Calculated properties

Q: What does DFT-r2SCAN give for the (110) facet of half-Heusler TaFeSb (space group #216) (4.2-Å-thick slab)?
A: The specific surface energy is 2.1 J m⁻².

Task: estimate the SevenNet-0 (machine-learned potential) result for the (0001) surface of CoTiO3 (space group R-3) (4.7 Å film).
Answer: specific surface energy 0.6 J m⁻²

Task: estimate the DFT-r2SCAN result for the (110) facet of PdSn4 (space group #68) (8.6-Å-thick slab) (remark: doubtful: it includes the strain energy of another functional's geometry).
Answer: specific surface energy 0.5 J m⁻²

Q: What does DFT-r2SCAN give for the (11-20) facet of CdHgZn2S4 (space group #156) (3.9-Å-thick slab) (remark: doubtful: it includes the strain energy of another functional's geometry)?
A: The specific surface energy is 0.3 J m⁻².

Task: estimate the DFT (LDA) result for the (110) facet of rutile SnO2 (10.1-Å-thick slab) (remark: doubtful: it includes the strain energy of another functional's geometry).
Answer: specific surface energy 1.5 J m⁻²

Task: estimate the DFT (LDA) result for the (11-20) facet of w-BN (3.8-Å-thick slab) (remark: doubtful: it includes the strain energy of another functional's geometry).
Answer: specific surface energy 3.1 J m⁻²

Q: What does PET-OMAD-S (machine-learned potential) give for the (11-20) surface of ScTiCN (space group R3m) (4.7 Å film)?
A: The specific surface energy is 3.2 J m⁻².

Q: What does PET-OMat-S (machine-learned potential) give for the (001) facet of δ′-Ti2N (11.0-Å-thick slab)?
A: The specific surface energy is 1.8 J m⁻².

Task: estimate the DFT-PBE result for the (11-20) facet of PtSb2 (space group #164) (5.9-Å-thick slab) (remark: doubtful: it includes the strain energy of another functional's geometry).
Answer: specific surface energy 0.8 J m⁻²

Q: What does PBE+D3(BJ) give for the (010) facet of In2GaPSb2 (space group #44) (13.3-Å-thick slab)?
A: The specific surface energy is 0.6 J m⁻².

Task: estimate the PET-OMAD-S (machine-learned potential) result for the (001) facet of AlN (space group #225) (8.1-Å-thick slab).
Answer: specific surface energy 1.5 J m⁻²

Q: What does DFT-r2SCAN give for the (110) facet of orthorhombic tridymite (SiO2) (space group #20) (4.3-Å-thick slab) (remark: doubtful: it includes the strain energy of another functional's geometry)?
A: The specific surface energy is 0.7 J m⁻².
In experiments on SiO2 (phase not stated), the mean surface energy is 0.287 J/m² (surface free energy in vacuo).

Q: What does MACE-MPA-0 (machine-learned potential) give for the (001) facet of Pd3Ni (space group #15) (4.4-Å-thick slab)?
A: The specific surface energy is 1.4 J m⁻².

Task: estimate the DFT-PBEsol result for the (111) surface of vacancy-ordered double perovskite Rb2PdCl6 (space group Fm-3m) (22.8 Å film).
Answer: specific surface energy 0.1 J m⁻²

Task: estimate the DFT-r2SCAN result for the (110) facet of zinc-blende AlP (5.8-Å-thick slab) (remark: doubtful: it includes the strain energy of another functional's geometry).
Answer: specific surface energy 1.1 J m⁻²

Task: estimate the PW91 result for the (001) facet of B1 ZnO (10.7-Å-thick slab) (remark: doubtful: it includes the strain energy of another functional's geometry).
Answer: specific surface energy 0.5 J m⁻²